{"formula": "Hf₂In₃Mg₃", "sg": "#47", "xc": "r2SCAN", "calculated bandgap energy [eV]": 0.00}
{"formula": "C₁₂H₁₂CoN₄O₄", "sg": "#15", "xc": "HSE06", "calculated bandgap energy [eV]": 3.68}
{"formula": "CrO₇P₂Zn", "sg": "#2", "xc": "HSE06", "calculated bandgap energy [eV]": 4.28}
{"formula": "Ag₃O₄", "sg": "#14", "xc": "HSE06", "calculated bandgap energy [eV]": 0.00}
{"formula": "C₁₄H₁₀CuN₄O₆S₂", "sg": "#2", "xc": "HSE06", "calculated bandgap energy [eV]": 3.61}
{"formula": "CoGaO₆W", "sg": "#102", "xc": "HSE06", "calculated bandgap energy [eV]": 2.87}
{"formula": "TaMnRuSn", "sg": "F-43m", "xc": "HSE06", "calculated bandgap energy [eV]": 0.76}
{"formula": "InCrTeO6", "sg": "P-31c", "xc": "HSE06", "calculated bandgap energy [eV]": 2.96}
{"formula": "CuMg₂O₆W", "sg": "#14", "xc": "HSE06", "calculated bandgap energy [eV]": 3.44}
{"formula": "Cs₆SeTe₂", "sg": "#71", "xc": "HSE06", "calculated bandgap energy [eV]": 2.64}
{"formula": "AuScTe2", "sg": "Amm2", "xc": "HSE06", "calculated bandgap energy [eV]": 0.00}
{"formula": "RbMgIn2Cl5", "sg": "Immm", "xc": "r2SCAN+rVV10", "calculated bandgap energy [eV]": 3.34}
{"formula": "C₁₉H₁₃BrO", "sg": "#2", "xc": "HSE06", "calculated bandgap energy [eV]": 2.99}
{"formula": "HgC₄N₂H₄Br₂", "sg": "#74", "xc": "HSE06", "calculated bandgap energy [eV]": 3.03}
{"formula": "CaMnOSe", "sg": "#62", "xc": "r2SCAN", "calculated bandgap energy [eV]": 2.46}
{"formula": "K₃LaSc₂Te₆", "sg": "#12", "xc": "r2SCAN+rVV10", "calculated bandgap energy [eV]": 1.38}
{"formula": "Sr3TeO4Br2", "sg": "Amm2", "xc": "HSE06", "calculated bandgap energy [eV]": 4.59}
{"formula": "C₁₆H₁₀O₂S", "sg": "#2", "xc": "HSE06", "calculated bandgap energy [eV]": 2.34}
{"formula": "GaIrTaTc", "sg": "#216", "xc": "HSE06", "calculated bandgap energy [eV]": 0.20}
{"formula": "Sr2GaAsTe5", "sg": "Cmc21", "xc": "HSE06", "calculated bandgap energy [eV]": 1.21}
{"formula": "C₂H₆BiN₉OS", "sg": "#2", "xc": "HSE06", "calculated bandgap energy [eV]": 3.72}
{"formula": "N₈Na₄Pa₃U", "sg": "#166", "xc": "HSE06", "calculated bandgap energy [eV]": 3.13}
{"formula": "C10H20N2NiS4", "sg": "P21/c", "xc": "r2SCAN+rVV10", "calculated bandgap energy [eV]": 1.81}
{"formula": "ScZr2Ag", "sg": "Cm", "xc": "r2SCAN", "calculated bandgap energy [eV]": 0.00}